harmonic transition-state theory on r²SCAN+rVV10//rev-vdW-DF2 gives scission of NH3* into NH2* and H* on Si-terminated MnP-type RhSi(011) (cell axes ordered b < a < c) (remark: the same calculation in rev-vdW-DF2 missed its lab check on barriers) a log10 k_fwd (s⁻¹) at 200 °C of 5.1, a log10 k_fwd (s⁻¹) at 300 °C of 6.3, a log10 k_fwd (s⁻¹) at 400 °C of 7.3, a log10 of the reverse rate coefficient in s⁻¹ per surface site at 300 °C, for unit coverages of the reacting species of 4.7 and a log₁₀ of the surface reaction probability per collision from the gas phase at 300 °C of 0.0.
r²SCAN on r²SCAN+rVV10 geometries gives silicon substituted on the hafnium site at the 180° domain wall on (100) in ferroelectric Pca2_1 Hf0.5Zr0.5O2 (with the tetragonal pattern reversed and the polar layers in register, cations ordered in planes that alternate along c, charge 0, defect at (0, 0, 0) of the non-polar parent's cell, one defect per 51 Å² of wall) (remark: not checked against measurements; the defect partly reverses its neighbours) an absolute value of the defect energy difference between the two domains of 0.018 eV.
ωB97M(2)//PBE0-D3(BJ) predicts that the gas-phase reaction Se(NMe2)2 + H2O → Se(NMe2)(OH) + HNMe2 (remark: not checked against measurements) has a ΔH(298 K) of reaction of 27.3 kJ/mol.
hybrid DFT (HSE06) predicts that substitutional defect Bi_Cl in an unsupported BiOCl sheet one monolayer thick (remark: a further charge may be stable) has a stable defect charge q (E_F = midgap) of 2 e, a most positive thermodynamically stable charge of 2 e and a most negative thermodynamically stable charge of -2 e.
B2GP-PLYP-D3(BJ)//ωB97X-D3(BJ) predicts that the gas-phase electron-impact dissociative ionization Al(NCO) + e⁻ → Al⁺ + NCO + 2e⁻ (remark: not checked against measurements) has a minimum energy thermochemically required for the reaction at 0 K of 11.26 eV.
hybrid DFT (HSE06) gives a K interstitial (K(i)) in α-molybdenum trioxide (atoms exchanged with reservoirs of the pure elements) (remark: a lower state may be missing; not checked against measurements) a formation energy ΔE_f with the Fermi level at the center of the bandgap of -0.88 eV, a q minimizing the formation energy E_f(q) at E_F = E_g/2 above the VBM of 1 e, a formation energy at the VBM for charge state +1 of -2.61 eV and a formation energy at the VBM for charge state 0 of 0.60 eV.
transition-state theory on CCSD(T)//PBE0-D3(BJ) predicts that the gas-phase reaction InMe2(NHiPr) → InMe2(NH2) + propene (remark: not checked against measurements) has a base-10 logarithm of the high-pressure limiting rate constant (in s⁻¹) at 200 °C of -16.8, a base-10 logarithm of the high-pressure limiting rate constant (in s⁻¹) at 300 °C of -11.5 and a base-10 logarithm of the high-pressure limiting rate constant (in s⁻¹) at 400 °C of -7.8.
r²SCAN with semicore states predicts that an O atom (bonded to 3 In at 2.05 to 2.12 Å) in amorphous In-Zn oxide (In:Zn = 1:1) (defect-free, quenched sample 4) (remark: such values missed their lab check; a learned potential made the glass) has a ¹⁷O quadrupolar coupling constant C_Q of 5.41 MHz.
DFT (r2SCAN) gives an O atom (bonded to 2 Ga and 1 Zn; 3.46 Å from the defect) at interstitial H (charge -1; as H on metal; nearest metals Zn at 1.8 Å, In at 1.8 Å, Ga at 2.6 Å, Zn at 2.9 Å and Zn at 3.0 Å) in amorphous InGaZnO_x (In/Ga/Zn molar ratio 1/3/2) (remark: such values missed their lab check; a learned potential made the glass; usually not the lowest form at this charge) a ¹⁷O quadrupolar coupling constant C_Q of -4.72 MHz and a η (EFG) of 0.62.
HSE06 on r²SCAN+rVV10 geometries gives a free-standing (110) film of 6 cation layers cut from tetragonal (P42/nmc) Hf0.5Zr0.5O2 (indexed on a 3.6 × 3.6 × 5.2 Å cell, Hf and Zr in alternate planes, 1×2 cell, bare, held to its symmetry) (remark: not checked against measurements; keeps its phase only while its symmetry is held; the k-mesh can miss a band edge) a two-surface average ionization energy (IE) of 8.83 eV, a mean electron affinity of the two faces of 3.60 eV and a computed E_g (counting any surface states) of 5.2 eV.
ωB97M-V without VV10//ωB97X-D3(BJ) gives gaseous FeI(CO)3 (name: tricarbonyliodoiron) (remark: a ground state's spin is unsure) a dipole moment μ of 3.03 D.
DFT (PBEsol) predicts that barium-doped tetragonal Hf0.5Zr0.5O2 (space group P42/nmc) with Ba on 3.12% of its cation sites and compensating vacancies on 1.56% of its O sites (on a (111) polar-phase template at +3% epitaxial strain, in its own energetically favored orientation, one Zr16Hf15BaO63 quasirandom configuration) (remark: not checked against measurements; the tetragonal cell is distorted, and is tetragonal only on average) has a minimum pseudocubic lattice parameter of 5.147 Å, a second-longest pseudocubic lattice parameter of 5.173 Å and a long-axis lattice parameter of the pseudocubic cell of 5.204 Å.
a collision-limit estimate on PBE0-D3(BJ) gives the gas-phase reaction Si(nBu)(OMe)3 → Si(OMe)3 + nBu (remark: not checked against measurements) a common logarithm of an upper bound on the high-pressure-limit rate constant in s⁻¹ at 200 °C of -20.8, a common logarithm of an upper bound on the high-pressure-limit rate constant in s⁻¹ at 300 °C of -13.5 and a common logarithm of an upper bound on the high-pressure-limit rate constant in s⁻¹ at 400 °C of -8.5.
hybrid DFT (HSE06) gives wurtzite GaN alloyed with Zn and Ge at 16.7% and 16.7% of the cation sites, respectively (zero stress, one Ga32Zn8Ge8N48 special quasirandom structure (SQS)) (remark: not checked against measurements) a square of the thickness-mode electromechanical coupling factor k_t of 1.3 %.
transition-state theory on rev-vdW-DF2//r²SCAN+rVV10 gives the reaction CCTBA → Co2(CO)6* + C6H10* (CCTBA = dicobalt hexacarbonyl tert-butylacetylene) on bare Ru(0001) (1.01 nm² cell, gas at 10 Pa) (remark: this method missed its lab check on sticking probabilities; a higher saddle may lie on the way; crowded by its periodic images; other bonds change too; the adsorbed molecule has a nearly broken bond; the product can fall back, so it assumes a further step that takes 1 s; the saddle covers only part of the step; the saddle may be that of another motion; with estimated vibrations) a log10(net TOF / s⁻¹) at 150 °C, without competing reactions of 3.5, a log10(net TOF / s⁻¹) at 250 °C, without competing reactions of 2.9, a log10(net TOF / s⁻¹) at 350 °C, without competing reactions of 2.5 and a log10(net TOF / s⁻¹) at 450 °C, without competing reactions of 2.3.
PBE0-D3(BJ)/SMD//B3LYP-D4 with no outer waters gives the aqueous-phase transformation of octahedral [AlF3(H2O)3] into trigonal bipyramidal [AlF3(H2O)2] (both singlets) (balanced with H2O(l)) (remark: not checked against measurements) a ΔG°(25 °C) of -2.6 kJ/mol.
DFT (r2SCAN) predicts that the Zr vacancy on Si-terminated C49 ZrSi2(021) (ideal bulk termination) (remark: this method missed its lab check on pure metals' adatoms; its lowest form is Si vacancy plus Si on Zr's site; a lower path may exist; a lower form of the defect may exist; may not be converged with the cell's size; another, rearranged cut of this plane is lower; this ideal face wouldn't be stable in equilibrium) has a migration energy along [100] of 3.17 eV, an activation energy Q for [100] diffusion, formation plus migration, at exact stoichiometry and 300 °C of 3.72 eV, a migration energy barrier E_m along [100] with respect to the path's lowest metastable configuration of 2.39 eV and a relative saddle energy (path ∥ [100], unreconstructed defect taken as zero) of 2.59 eV.
r²SCAN+rVV10 gives a 6-atom Sb cluster on the bare (001) surface of tetragonal, β-Mo2N-type W2N (without surface reaction) (remark: this method missed its lab check; the program warned about an electronic state; the slab's magnetism may be an artefact; the surface is metastable, as it has a lower form) an energy of the heaped or upright form less the flat-lying form of 2.19 eV.
optB86b-vdW on r²SCAN geometries gives an In substitutional on Ti (In(Ti)) in titanium trialuminide in #139 (chemical potentials bounded by the elemental phases or spontaneous vacancy formation, competing compounds not considered) (remark: not checked against measurements) a dissolution energy of In from bulk In (Ti-rich) of 3.00 eV and a dissolution energy of In from bulk In (Al-rich) of 1.39 eV.
scalar-relativistic ωB97M-V gives an isolated pair of neutral Si and Ga atoms (lowest electronic state found, head-on collision, by centre-of-mass energy) (remark: not checked against measurements) a r_min(E = 1 eV) of 1.774 Å, a r_min(E = 3 eV) of 1.655 Å, a r_min(E = 10 eV) of 1.442 Å, a r_min(E = 30 eV) of 1.187 Å, a r_min(E = 100 eV) of 0.903 Å and a r_min(E = 300 eV) of 0.690 Å.
rev-vdW-DF2 predicts that c-BBB/Rh(111) (remark: some starts fell apart, so it may be short-lived) has a closest B(ads)–Rh(surf) contact of 2.01 Å and a maximum B-B bond length within the adsorbate of 1.86 Å.
DFT (r2SCAN) predicts that an In atom (bonded to 6 O; 2.87 Å from the defect) at interstitial H (charge +1; as a hydroxyl; nearest metals Ga at 2.5 Å, Zn at 2.7 Å, In at 2.9 Å, Ga at 3.0 Å and In at 3.0 Å) in amorphous InGaZnO4 with a low mass density of 5.24 g cm⁻³ (remark: not checked against measurements; a learned potential made the glass; without the cell's charged background, about 0.2 eV higher per unit of positive charge; with the core hole its sign may differ) has an In 1s BE shift (initial state only) vs. mean In BE of the defect-free film of 0.89 eV and an In 1s binding energy shift without final-state effects, relative to the same atom in the absence of the defect of 0.38 eV.
B3LYP-D4/C-PCM with no outer waters gives aqueous [LaCl(OH)(H2O)7]⁺ (capped square antiprismatic, singlet) an O-H bond distance (most positive H) of 0.970 Å, a zero-point vibrational energy (ZPVE) of 469.1 kJ/mol and a number of atoms directly bonded to the lanthanum atom of 9.
TASK predicts that PtCu3 in Pm-3m (remark: not checked against measurements) has a specific Sharvin conductance, (001) plane of 0.811 ×10¹⁵ S/m², a specific Sharvin conductance, (110) plane of 0.884 ×10¹⁵ S/m², a specific Sharvin conductance, (111) plane of 0.888 ×10¹⁵ S/m² and a direction-averaged specific Sharvin conductance of 0.861 ×10¹⁵ S/m².
r²SCAN with semicore states predicts that an O atom (bonded to 2 In and 1 Ga at 1.85 to 2.19 Å) in amorphous InGaZnO_x (In/Ga/Zn molar ratio 2/1/1) (pristine, quenched model 7) (remark: such values missed their lab check; a learned potential made the glass) has a ¹⁷O quadrupolar coupling constant C_Q of 5.20 MHz.
ωB97X-D3(BJ) predicts that gaseous Ni(CO)3(CNMe)⁻ (doublet, anion of: tricarbonyl(methyl isocyanide)nickel) (remark: the ion is at best metastable) has a center-to-ligand d_min(Ni–C) of 1.787 Å, a longest center-to-ligand Ni–C distance of 2.016 Å, a min ∠C-Ni-C of 101 ° and a largest C–Ni–C bond angle of 115 °.
hybrid DFT (HSE06) predicts that a Ru interstitial (Ru(i)) in GeAsSe in #52 (atoms exchanged with reservoirs of the pure elements) (remark: a lower state may be missing; the guest may have taken a host atom's site; a hybrid suits this metal reservoir poorly; not checked against measurements) has a formation energy at the VBM for charge state -2 of 5.30 eV.
hybrid DFT (HSE06) gives the Ga vacancy paired with an O substitutional on As (V(Ga)–O(As)) in zinc-blende gallium arsenide in #216 (lowest formation energy configuration for each q) a (-1/-2) charge transition level above the VBM at -1.5% hydrostatic volume change of 0.481 eV, a (-1/-2) charge transition level above the VBM at +1.5% hydrostatic volume change of 0.504 eV, a charge transition level ε(-1/-2) relative to the VBM at -2% biaxial strain in the (001) plane, most favorable defect orientation of 0.480 eV, a charge transition level ε(-1/-2) relative to the VBM at +2% biaxial strain in the (001) plane, most favorable defect orientation of 0.415 eV, a (-1/-2) charge transition level above the VBM at -1% strain under uniaxial stress along [110], most favorable defect orientation of 0.467 eV and a (-1/-2) charge transition level above the VBM at +1% strain under uniaxial stress along [110], most favorable defect orientation of 0.475 eV.
DFT (r2SCAN) gives V_O in a-In-Ga-Zn-O (In:Ga:Zn = 1:2:1) (average over sites) (remark: a learned potential made the glass; not checked against measurements; the RPA puts such levels lower in energy) a (0/2+) defect level below the bottom of the conduction band of -0.03 eV, a depth of the ε(+2/0) transition level below the CBM, after any downhill hop at each charge of -0.33 eV and an E_CBM − E(+2/0) with both charge states at the same site of 0.06 eV.
DFT (r2SCAN) predicts that an O atom (bonded to 1 Si at 1.61 Å and 1 Ta at 2.02 Å with an angle of 132°; 2.1 Å into the amorphous SiO2 from the electrode's outer plane) in a stack of TaN(001)/a-SiO2/TaN(001) stack with 4.0 extra O atoms per nm² (remark: one small model of the interface) has a q_Bader(O) in the ground state of -1.48 e and a number of screening electrons drawn onto the core-hole atom in states within roughly 1 eV of the Fermi energy of -0.01.
PBEsol ΔSCF on r²SCAN+rVV10 geometries predicts that a C atom (in C2H5S; bonded to 3 H and C) of reacted EtSH (split into C2H5S (on Zr) and H (on O)) on hydroxylated m-ZrO2(-111) slab with 4.5 bridge-bonded OH per nm² of surface (adsorbed at a surface density of 0.75 × 10¹⁴ per cm²) (remark: its lab check passed, but had no case like this; other products may be lower) has a binding energy E_b of the carbon 1s level with respect to the vacuum level of the surface without adsorbates (calibrated to one measured line) of 289.28 eV.
binary-encounter-Bethe (BEB) theory on Hartree-Fock orbitals with an ωB97M-V threshold predicts that gaseous CFCl (name: chlorofluoromethylene) (remark: not checked against measurements) has an electron-impact total ionization cross section (TICS) at 100 eV of 5.47 Å², an electron-impact total ionization cross section (TICS) at 200 eV of 4.56 Å², an electron-impact total ionization cross section (TICS) at 500 eV of 2.78 Å² and an electron-impact total ionization cross section (TICS) at 1000 eV of 1.72 Å².